Simulation summary

Ag1 Au2 Sn2 Ti1 (#122)
functional: r²SCAN
net spin moment: 0.00 μB per atom

Ba2 Co2 O5 (#2)
functional: r²SCAN+U
net spin moment: 0.06 μB per atom

Ni1 O13 Te6 (#148)
functional: r²SCAN+U
net spin moment: 0.00 μB per atom

As1 Mn4 Rb1 Se3 (#38)
functional: r²SCAN+rVV10
net spin moment: 0.00 μB per atom

potassium tetrafluoroiodate(III) (#140)
functional: PBE0
net spin moment: 0.00 μB per atom

Ca1 Hf2 O6 Sr1 (#44)
functional: r²SCAN0
net spin moment: 0.00 μB per atom

Ga2 Ge2 Sr1 (#164)
functional: r²SCAN
net spin moment: 0.00 μB per atom

NaLiSr2As2 (Ibam)
functional: r²SCAN
net spin moment: 0.00 μB per atom

ordered GeTe₀.₅Se₀.₅ (#160)
functional: r²SCAN+rVV10
net spin moment: 0.00 μB per atom

I1 K5 O6 (#8)
functional: r²SCAN
net spin moment: 0.00 μB per atom

Ni3 P2 Si1 Ti3 (#189)
functional: r²SCAN
net spin moment: 0.00 μB per atom

aluminum orthophosphate (#5)
functional: PBEsol
net spin moment: 0.00 μB per atom

η-carbide-type Mo₃Fe₂GeN
functional: LDA
net spin moment: 0.00 μB per atom

half-Heusler TiRhSn
functional: PBE
net spin moment: 0.19 μB per atom

La4 O5 Se2 (#12)
functional: r²SCAN+rVV10
net spin moment: 0.00 μB per atom

Ruddlesden-Popper Sr2ZrO4 (I4/mmm)
functional: r²SCAN+rVV10
net spin moment: 0.00 μB per atom